r2SCAN gives KNaLiP7 (P2_12_12_1, #19) a D_calc of 1.95 g cm⁻³ and a cohesive energy (E_coh) of 3.16 eV/atom. Eliashberg theory (on r²SCAN's linear response, with PBEsol's spin-orbit correction) predicts that Ti2V2W2Zn (I4/mmm, #139) (spin-orbit: if heavy) has a clean-limit coherence length (r2SCAN, with any SOC correction) of 27 nm, a superconducting gap variation across the Fermi surface (r2SCAN, SOC-corrected where applicable) of 49 % and a λ⟨ω²⟩ (r2SCAN, with any SOC correction) of 394 meV². r2SCAN gives ordered Na1.5Li1.5As (P2_1/m, #11) a ΔH_f of -0.67 eV/atom. phonons alone in r²SCAN, at 300 K gives SrPt2AuB (P4mm, #99) an electron MFP at 300 K from r²SCAN of 37.8 nm.